With DFT-r2SCAN, we obtain for LiBe₂AlS₄ (I4̄2m) a crystallographic density Dx of 2.24 g/cm3, an E_hull (compound itself excluded from the hull) of 56 meV atom⁻¹ and a cohesive energy (E_coh) of 4.37 eV/atom.
Calculations on Li₂WO₃(TeO₃) (P3) with r2SCAN+rVV10 yield a crystallographic density Dx of 6.26 g/cm3, an E_hull (compound itself excluded from the hull) of 52 meV atom⁻¹ and a cohesive energy (E_coh) of 5.12 eV/atom. As measured, Li2WO3(TeO3) (P21/c) has a density of 5.729 g/cm³ (calculated from unit cell).
Calculations on NiGa₂Se₂ (R3m) with DFT-r2SCAN yield a crystallographic density Dx of 5.79 g/cm3, an E_hull (compound itself excluded from the hull) of 218 meV atom⁻¹, a cohesive energy (E_coh) of 3.45 eV/atom and an electronic density of states at the Fermi level N(EF) of 0.15 per eV per atom.
With DFT-r2SCAN, we obtain for Ba8HfSn7O24 (I4/mmm) a crystallographic density Dx of 7.31 g/cm3, an E_hull (compound itself excluded from the hull) of -1 meV atom⁻¹ and a cohesive energy (E_coh) of 5.46 eV/atom.
With DFT-r2SCAN, we obtain for hexagonal lithium zinc antimonide a crystallographic density Dx of 5.31 g/cm3, an E_hull (compound itself excluded from the hull) of -45 meV atom⁻¹ and a cohesive energy (E_coh) of 2.32 eV/atom. As measured, it has a density of 5.222 g/cm³ (GaGeLi type).
Calculations on AsIO₄ (C2/c) with r2SCAN+D4 yield a crystallographic density Dx of 4.75 g/cm3 and an E_hull (compound itself excluded from the hull) of 44 meV atom⁻¹.
Calculations on UReB₂ (Pnma) with DFT-r2SCAN yield a crystallographic density Dx of 14.75 g/cm3, an E_hull (compound itself excluded from the hull) of 4 meV atom⁻¹, a cohesive energy (E_coh) of 6.83 eV/atom and an electronic density of states at the Fermi level N(EF) of 0.45 per eV per atom.
With DFT-r2SCAN, we obtain for brannerite-type thorium titanate a crystallographic density Dx of 6.07 g/cm3, an E_hull (compound itself excluded from the hull) of 0 meV atom⁻¹ and a cohesive energy (E_coh) of 7.21 eV/atom. Experimentally, it has a density of 6 g/cm³ (β, brannerite, single crystal, directly measured).
With DFT-r2SCAN, we obtain for CsNb₂O₅(OH) (Cc) a crystallographic density Dx of 4.60 g/cm3, an E_hull (compound itself excluded from the hull) of 8 meV atom⁻¹ and a cohesive energy (E_coh) of 5.86 eV/atom.
Calculations on PdPt3S4 (P42/m) with r2SCAN+rVV10 yield a crystallographic density Dx of 10.02 g/cm3, an E_hull (compound itself excluded from the hull) of 6 meV atom⁻¹ and a cohesive energy (E_coh) of 4.89 eV/atom.
With r2SCAN+rVV10, we obtain for LiTlHPO₃ (C2) a crystallographic density Dx of 5.12 g/cm3, an E_hull (compound itself excluded from the hull) of 1 meV atom⁻¹ and a cohesive energy (E_coh) of 4.44 eV/atom. Experimentally, it has a density of 4.91 g/cm³ (monoclinic, single crystal).
With DFT-r2SCAN, we obtain for HfFeC₂ (Amm2) a crystallographic density Dx of 10.26 g/cm3, an E_hull (compound itself excluded from the hull) of 387 meV atom⁻¹, a cohesive energy (E_coh) of 6.72 eV/atom and an electronic density of states at the Fermi level N(EF) of 0.32 per eV per atom.